When hexagonal Nb1 Se8 Ta1 W2 in No. 187 is calculated with rev-vdW-DF2, the near-Fermi-level density of states (DOS, window half-width ≈ 0.4 eV) is 0.382 states/eV per atom.
When orthorhombic F2 Li1 in No. 64 (in the unit cell of AgF2) is calculated with rVV10, the near-Fermi-level density of states (DOS, window half-width ≈ 0.4 eV) is 1.515 states/eV per atom and the ω_max(Γ) of the simulation cell is 445.0 cm-1.
When trigonal Hf1 N3 Zr2 in No. 164 is calculated with r²SCAN, the near-Fermi-level density of states (DOS, window half-width ≈ 0.4 eV) is 0.314 states/eV per atom.
When hexagonal Nb3 Te4 in No. 176 (-3% strain along the [1-100] axis, no transverse cell relaxation) is calculated with r²SCAN, the near-Fermi-level density of states (DOS, window half-width ≈ 0.4 eV) is 0.379 states/eV per atom, the strain-induced change in total energy is 7.653 meV atom⁻¹ and the longitudinal stress in uniaxial tension (+) or compression (−) is -3.017 GPa.